DFT results

Compound; Space group; System; Functional; Remark; Result
OH-terminated anatase TiO2(001) (4.7 terminal OH nm⁻²); -; "Ti atom (in C9H24N3Ti; bonded to 3 N, and to O of the surface) of the adsorbed product of the step O-H* + Ti(NEtMe)4 → O-Ti(NEtMe)3* + HNEtMe, adsorbate coverage of 0.78 per nm²"; PBEsol ΔSCF on r²SCAN+rVV10 geometries; "not checked against measurements; the real surface's full reconstruction is left out; the product may have lower forms; less sure for a transition metal in a compound"; core-level Ti 2p3/2 binding-energy shift (relative to Ti bonded to 4 N in gaseous Ti(NEtMe)4) 0.40 eV
hafnium(IV) oxide; Pca21, orthorhombic; scandium-for-hafnium substitution, charge 0, spin 1/2, about C1 symmetry, nucleus: Sc with 7 O at 2.11 to 2.31 Å, part of the defect, 2.16 Å from the atom with the most spin; r²SCAN on HSE06 geometries; "transition-metal guests' couplings missed their lab check; a lower, rearranged state exists; the electron may be partly the host's own"; "isotropic ⁴⁵Sc hyperfine coupling a -16.3 MHz; axial ⁴⁵Sc hyperfine coupling b (A∥ = a + 2b) -0.27 MHz"
surface reaction SiH2I2_ad → SiHI2_ad + H_ad on Si-terminated TaSi2(10-12) in the presence of 6.5 coadsorbed I per nm²; -; lateral cell area: 1.53 nm²; harmonic transition-state theory on r²SCAN+rVV10//rev-vdW-DF2; "the same calculation in rev-vdW-DF2 missed its lab check on clean surfaces' barriers; the barrier may be far too high, as the path may not begin at the reactant's lowest pose; the surface itself rearranges; the search may have missed a lower arrangement of the layer; a lower path, on which other bonds change too, may exist; any barrier to entering the layer is left out"; log10 of the reaction probability per collision from the gas (300 °C, if the layer doesn't block it) -21.2
amorphous Ga-Zn-O with Ga:Zn = 2:1; -; "O atom (bonded to 2 Ga and 1 Zn; 3.89 Å from the defect) at interstitial H (charge +1; as a hydroxyl; nearest metals Ga at 2.4 Å, Ga at 2.6 Å, Zn at 2.6 Å, Ga at 2.6 Å and Zn at 3.2 Å)"; LAK on r²SCAN geometries; "such values missed their lab check; a learned potential made the glass"; quadrupole coupling C_Q of ¹⁷O 4.08 MHz
hydroxylated MgO(111), with 13.1 bridging OH per nm²; -; reaction O-H* + Ti(NMe2)4 → O-Ti(NMe2)3* + HNMe2 (first ligand exchange), lateral cell size 0.91 nm²; r²SCAN+rVV10; -; length of the new Ti-O bond in the product 1.78 Å
TiSi2; Fddd; randomly placed Hf atoms on Ti sites, 24.8 per 100 lattice sites, or 74% of the Ti sites, atoms at rest, averaged over directions; r²SCAN + Kubo-Greenwood on PBEsol geometries; "over 15% unsure, as the sampled cells differ; the extrapolation to zero broadening is over 20% unsure; unreliable and perhaps mostly an artifact, as the method gives even the perfect crystal a sizable resistivity"; "residual resistivity 3.5 μΩ cm; residual resistivity per defect concentration 0.14 μΩ cm per % of sites"
ordered Hf0.5Zr0.5O2; Pc, monoclinic; pair made of a lanthanum-for-zirconium substitution and a vacancy on the oxygen sublattice, polar orthorhombic phase, Hf and Zr in alternate (001) planes, charge 0, spin 1/2, on the O site with 1 Hf and 2 Zr at a mean 2.11 Å, about C1 symmetry, nucleus: O with 2 Zr at 2.11 to 2.34 Å and 2 Hf at 2.16 to 2.20 Å, 2.2 Å from the atom with the most spin; DD-PBE0 on HSE06 geometries; -; "isotropic ¹⁷O hyperfine coupling a -14.2 MHz; axial ¹⁷O hyperfine coupling b (A∥ = a + 2b) -5.28 MHz; quadrupole coupling eQVzz/h of ¹⁷O -0.83 MHz; net spin on the atom (in its Voronoi cell) 0.082 electrons"
AlH(CH3)2* ⟶ AlH(CH3)* + CH3* on Al/Ir-terminated IrAl(110) with a prior CH3 areal density of 7.8 per nm²; -; lateral cell area: 1.02 nm²; harmonic transition-state theory on rev-vdW-DF2; "this method missed its lab check on clean surfaces' barriers; an adsorbed state may be short-lived; the saddle has no imaginary mode on a rigid slab; the surface itself rearranges; the layer rearranges into a higher form than its reference, and a lower one may exist"; "log10 of the forward rate constant in s⁻¹ (200 °C) -7.9; log10 of the forward rate constant in s⁻¹ (300 °C) -4.7; log10 of the forward rate constant in s⁻¹ (400 °C) -2.5"